{"formula": "V2TiO5", "sg": "Cmcm", "xc": "r2SCAN+U", "ρ_calc [g cm⁻³]": 4.16, "observed": "V2TiO5 (berdesinskiite, C2/c): density 4.536 g/cm³ (from X-ray cell)"}
{"formula": "Be3Co2Fe7", "sg": "Immm", "xc": "r2SCAN", "magnetic moment per atom [μB/atom]": 1.69}
{"formula": "Sc2S3", "sg": "Immm", "xc": "r2SCAN+rVV10", "magnetic moment per atom [μB/atom]": 0.00}
{"formula": "Al2Fe2Ba2Li4As5P", "sg": "Pmm2", "xc": "r2SCAN", "ρ_calc [g cm⁻³]": 4.50, "cohesive energy [eV per atom]": 3.64}
{"formula": "CoMoSi", "sg": "Imma", "xc": "r2SCAN", "ρ_calc [g cm⁻³]": 8.45, "cohesive energy [eV per atom]": 5.43, "electronic density of states at the Fermi level N(EF) [per eV per atom]": 0.49}
{"formula": "SnAlInO4", "sg": "Pnma", "xc": "r2SCAN+rVV10", "calculated minimum direct band gap [eV]": 0.99}
{"formula": "Y2VMnC3", "sg": "Cm", "xc": "r2SCAN", "magnetic moment per atom [μB/atom]": 0.00}
{"formula": "monoclinic CaSi2O5(100) surface", "xc": "r2SCAN", "ionization energy [eV]": 6.81}